Simulation summary

Within r2SCAN+D4, Bi1 O2 Y2 (I4/mmm) is found to have a magnetization M of 0.00 μB/atom. Within r2SCAN with spin-orbit coupling, HgCdIn4Se8 (F-43m) (temperature: 300, doping: 20) is found to have a power factor S²σ at optimal electron doping at 300 K for a relaxation time of 10 fs of 0.8 μW/(cm K²), a best-axis power factor S²σ at optimal electron doping at 300 K for a relaxation time of 10 fs of 0.8 μW/(cm K²), an inertial (conductivity) effective mass at 300 K with 10²⁰ holes/cm³ of 1.36 m_0, a maximum p-type power factor at 300 K (τ = 10 fs) of 28.0 μW/(cm K²) and a doping-optimized p-type power factor along the most favorable axis at 300 K for a 10 fs scattering time of 28.0 μW/(cm K²). Within r2SCAN+rVV10, F1 Ge1 Li1 O2 (Pm) is found to have a B_0 of 161 GPa. Within r2SCAN meta-GGA, MnAlN2 (I-42d) is found to have a cell volume per atom of 10.9 Å3/atom. TiV2N3 (C2/m) was studied in r2SCAN meta-GGA, where its ΔE_f equals -1.50 eV/atom. NdThGeTaO8 (C2) was studied in r2SCAN meta-GGA, where its theoretical density equals 8.02 g cm⁻³. Within r2SCAN, under hydrostatic pressure, Al2GeO5 (C2/c) is found to have a bulk modulus B under hydrostatic conditions of 234 GPa. Within r2SCAN meta-GGA, the Cu_i defect in Cr1 In36 N40 Zn3 (Pm) (remark: may include the filling of a band) is found to have a binding energy of an extra copper atom to the host lattice of -0.70 eV. Within r2SCAN meta-GGA, Ni9 Pt1 (P2/m) is found to have a cell volume per atom of 11.1 Å3/atom. Fe1 Ge2 Ni1 Ta2 (P21/m) was studied in r2SCAN meta-GGA, where its magnetization M equals 0.00 μB/atom. Within r2SCAN+rVV10, Cs1 In11 Ni9 Rb1 (R3m) is found to have a theoretical density of 7.24 g cm⁻³, a ΔE vs. competing phases of 15 meV/atom and an electronic DOS g(E_F) of 0.46 per eV per atom. Within r2SCAN meta-GGA, a (10-14)-oriented Be1 P1 Ti1 surface (P63/mmc) (slab: large) is found to have a ΔE_Cl* (r2SCAN) of -2.20 eV, an adsorption energy of OH calculated with the r²SCAN functional of -1.96 eV and a difference in adsorption energy (Cl minus OH) at the r2SCAN level of -0.24 eV. Ag2MoO4 (Fd-3m) was studied in the study of doping limits (r2SCAN, against HSE06's band edges), where its E_CBM − E_pin for n-type doping equals 1.65 eV. a (100)-oriented Ba1 Hf2 Pb2 S7 surface (Cmc21) was studied in r2SCAN meta-GGA, where its ionization energy equals 5.45 eV. Within r2SCAN meta-GGA, Ir3 Mn1 (Pm-3m) is found to have a maximum local magnetic moment of 3.41 μB, a saturation magnetisation μ_0M_s of 0.00 T, an unsigned degree of spin polarisation at E_F of 0.00 % and an energy of the lowest non-ferromagnetic order relative to the ferromagnetic state of -40 meV per magnetic atom. The (31-1) surface of IrSiTe (P21/c) was studied in r2SCAN+rVV10, where its surface energy per unit area equals 1.37 J/m².